{"formula": "Ge5 Si2", "sg": "No. 160", "case": "6 GPa", "xc": "PBEsol", "remark": "doubtful: the gap is so narrow that the bands may be inverted", "electron effective mass [m_0]": 0.25}
{"formula": "potassium cyanamide", "sg": "No. 12", "xc": "r²SCAN", "electron effective mass [m_0]": 0.70}
{"formula": "scrutinyite-type tin dioxide", "case": "ε_biax = -4.5% in the (100) plane, all other strains zero", "lab value": "unstrained SnO2 (P42/mnm): electron mass 0.3 m_e (density-of-states)", "xc": "SOGGA", "electron effective mass [m_0]": 0.22}
{"formula": "C10Br8N2", "sg": "P21/c", "case": "at 1 GPa", "xc": "HSE06+D3(BJ)", "electron effective mass [m_0]": 2.03}
{"formula": "Au2 Se2 Sr1", "sg": "No. 15", "xc": "mTASK", "electron effective mass [m_0]": 0.38}
{"formula": "C10H8Cl2F2N2Pt", "sg": "No. 2", "xc": "rVV10", "electron effective mass [m_0]": 2.15}
{"formula": "K2Ti4O9", "sg": "C2/m", "case": "at 4 GPa", "xc": "HSE06", "electron effective mass [m_0]": 2.35}
{"formula": "Ba2 Pb1 S3", "sg": "No. 164", "xc": "LDA", "electron effective mass [m_0]": 0.33}
{"formula": "SrCd2Br6", "sg": "C2/m", "xc": "r²SCAN", "electron effective mass [m_0]": 0.37}
{"formula": "Mg2HgZnS4", "sg": "I-42m", "case": "+2.25% shear strain between [100] and [001]", "xc": "GLLB-SC", "electron effective mass [m_0]": 0.24}
{"formula": "C6H14N4O4Te2", "sg": "No. 2", "xc": "rVV10", "remark": "doubtful", "electron effective mass [m_0]": 3.08}
{"formula": "Li1 Lu1 S2", "sg": "No. 166", "case": "-3% biaxial strain parallel to (0001)", "xc": "HSE06", "electron effective mass [m_0]": 0.40}
{"formula": "Cu1 In1 Ir1 Ta1", "sg": "No. 216", "xc": "r²SCAN", "electron effective mass [m_0]": 1.15}
{"formula": "Ga1 In1 Se2 Te2 Zn1", "sg": "No. 5", "xc": "r²SCAN", "remark": "doubtful", "electron effective mass [m_0]": 0.16}
{"formula": "Ca1 O3 Pt1", "sg": "No. 186", "xc": "HLE17", "remark": "doubtful", "electron effective mass [m_0]": 6.05}
{"formula": "tin disulfide", "sg": "No. 227", "case": "+3.6% shear, axes [001] and [110]", "xc": "r²SCAN", "electron effective mass [m_0]": 0.40}
{"formula": "Ag1 Hf1 S4 Sc1", "sg": "No. 74", "case": "using the ScAgHfSe4 cell parameters", "xc": "PBEsol", "electron effective mass [m_0]": 0.37}
{"formula": "Ba2PbTe3", "sg": "P-3m1", "case": "+1% biaxial strain in the (0001) plane", "xc": "PBEsol", "electron effective mass [m_0]": 0.24}
{"formula": "Cd1 Mg1 S4 Sn1 Zn1", "sg": "No. 82", "xc": "LMBJ", "electron effective mass [m_0]": 0.67}
{"formula": "I4 K2 Mg1", "sg": "No. 65", "xc": "PBEsol", "electron effective mass [m_0]": 0.38}
{"formula": "In2B3N5", "sg": "I-4m2", "xc": "r²SCAN", "electron effective mass [m_0]": 0.23}
{"formula": "Al2 Ba1 O6 Zr1", "sg": "No. 155", "case": "using the BaAl2TiO6 cell parameters", "xc": "WC", "electron effective mass [m_0]": 1.64}
{"formula": "wolframite InTaO4", "sg": "P2/c", "xc": "vdW-DF2", "electron effective mass [m_0]": 1.03}
{"formula": "Ba1 Ca1 Mg4 P4", "sg": "No. 67", "xc": "r²SCAN", "electron effective mass [m_0]": 0.31}
{"formula": "Ag4AlGa3Se8", "sg": "C2", "case": "on the lattice of Ag4AlGa3S8", "xc": "r²SCAN", "remark": "doubtful: the cells may differ in a second way, such as a distortion that only some of them made, so their differences needn't come from the stated change", "electron effective mass [m_0]": 0.15}
{"formula": "sulvanite copper niobium sulfide", "xc": "MVS", "electron effective mass [m_0]": 1.26}
{"formula": "C12H18Cd2Cl4N6Te2", "sg": "P-1", "xc": "vdW-DF3-opt2", "remark": "doubtful", "electron effective mass [m_0]": 5.03}
{"formula": "C26H8I2F14N2O4", "sg": "No. 2", "xc": "r2SCAN+D4", "electron effective mass [m_0]": 3.38}
{"formula": "PbCd3S4", "sg": "Pm", "case": "+2.25% biaxial strain in the (001) plane, other dimensions held", "xc": "TM", "remark": "doubtful: it relaxed to a cell whose proportions differ from the given one's by over 8%", "electron effective mass [m_0]": 0.35}
{"formula": "CH3PbNO", "sg": "No. 62", "xc": "HSE06+D3(BJ)", "electron effective mass [m_0]": 0.87}
{"formula": "CsGeBiBr6", "sg": "P312", "xc": "r²SCAN", "electron effective mass [m_0]": 0.71}
{"formula": "C14H8S2", "sg": "No. 14", "case": "2 GPa", "xc": "r2SCAN+D4", "electron effective mass [m_0]": 1.77}